Within r2SCAN molecular dynamics, a recoiling S atom in WS2 (2H polytype, bonded to 3 W, 150-atom cell at 0 K, at r2SCAN+rVV10's lattice, kicked along [-0.18 -0.82 1 0.12], 50° from pointing at a bonded neighbour, on a line that passes 0.8 Å from the W atom 3.9 Å ahead, one trajectory after a recoil of 11.9 eV) is found to have a time of maximum E_pot of 65.8 fs, a PKA displacement at the potential energy maximum of 2.17 Å, a shortest S-S interatomic distance in the supercell during the trajectory of 1.82 Å, a shortest S-W interatomic distance in the supercell during the trajectory of 1.97 Å and a shortest W-W interatomic distance in the supercell during the trajectory of 2.80 Å. Within r2SCAN molecular dynamics, a recoiling N atom in GaN (P63mc) (wurtzite structure, bonded to 4 Ga, 192-atom cell at 0 K, kicked about 3° off [10-10], 59° from pointing at a bonded neighbour, on a line that passes 0.5 Å from the Ga atom 3.7 Å ahead, one trajectory after a recoil of 20.6 eV) is found to have a time of maximum E_pot of 48.8 fs, a PKA displacement at the potential energy maximum of 3.13 Å, a shortest Ga-Ga interatomic distance in the supercell during the trajectory of 2.68 Å, a shortest Ga-N interatomic distance in the supercell during the trajectory of 1.42 Å and a shortest N-N interatomic distance in the supercell during the trajectory of 1.35 Å.